SCAN gives Sr2HfTiO6 [I4/m, No. 87] (remark: doubtful: it includes the strain energy of another functional's geometry) a ΔE_mix vs. I4/mcm SrHfO3 and I4/mcm SrTiO3 of 7.105 meV atom⁻¹.